* trigonal O6SnTi2 in P-31m, #162: r2SCAN meta-GGA net magnetic moment 0.00 μB per atom
* rhombohedral Cu3GeO11Ta3 in R-3c, #167: r2SCAN+U net magnetic moment 0.00 μB per atom